{"formula": "HfSnS2Se2", "case": "two-dimensional structure, biaxial in-plane strain ε = -0.8%", "xc": "SevenNet-l3i5 (machine-learned potential)", "strain energy [meV atom⁻¹]": 1.155, "average in-plane stress (tensile positive) [N/m]": -0.580}